## Ga2HfBr6 (P-31m)
r2SCAN+rVV10 results
energy above the hull (EAH): 54 meV/atom
cohesive energy per atom: 3.50 eV atom⁻¹
mass per unit volume: 4.52 g/cm^3
SOC-corrected formation energy: -1.093 eV atom⁻¹

## AlNb3C2 (P63/mmc), (10-10) facet, top layer 0.5 Al (out of NbAl), then Nb (out of NbC), C (out of NbC), NbAl0.5 (out of NbAl) and NbC
DFT (r2SCAN) results
shift of the outer Al atoms toward the vacuum, relative to the slab midplane: -0.24 Å

## FeN (F-43m), (331) facet, top layer a half layer of Fe, then a half layer of N and Fe and, on the other side, top layer a half layer of N, then a half layer of Fe and N
DFT (r2SCAN) results
average surface energy of the two slab faces: 1.76 J m-2
mean tensile surface stress averaged over in-plane directions: 0.7 N/m

## AlMn3C (Pm-3m), (111) facet, top layer a half layer of C, then Mn3Al
DFT (r2SCAN) results
average surface energy of the two slab faces: 2.04 J m-2
mean tensile surface stress averaged over in-plane directions: 1.3 N/m

## Cu3SnP4O16 (Pm), (101) facet, top layer 2 O, then O, from the bulk band edges
hybrid DFT (HSE06) results
electron affinity χ: 7.01 eV

## WLa2SrO7 (P21/c), neutral point defect Vac_Sr, Sr-rich conditions
DFT (r2SCAN) results
energy of formation with atoms fixed at their unrelaxed positions: 10.13 eV
ΔM_tot: 2 Bohr magnetons

## KAsF6 (R-3m), (11-20) surface, ending in 2 F over KAsF2
DFT (r2SCAN) results
surface energy γ: 0.12 J m-2

## Ir2BaP2 (I4/mmm), (103) facet, top layer Ir, then P
DFT (r2SCAN) results
shift of the outer Ir atoms toward the vacuum, relative to the slab midplane: -0.41 Å

## IrMoTa6 (I4/mmm), (101) facet, top layer a half layer of Ta, then Ir and, on the other side, top layer a half layer of Ta, then Ta, Ta and Mo
DFT (r2SCAN) results
average surface energy of the two slab faces: 3.17 J m-2
mean tensile surface stress averaged over in-plane directions: 2.8 N/m

## In3PO4 (P63), point defect In_i, in the growth limit that most favours this defect
r2SCAN with HSE06 band edges results
defect formation energy at mid-gap: 0.85 eV

## BiEu2S4 (Pnma), (001) facet, top layer S, then S and Eu
DFT (r2SCAN) results
isotropic surface stress f (tensile positive): 0.5 N/m

## Ag2BaS2 (P-3m1), point defect Vac_Ba, in the growth limit that most favours this defect
r2SCAN with HSE06 band edges results
remark: further charges may be stable
formation energy at the VBM for charge state -2: 2.77 eV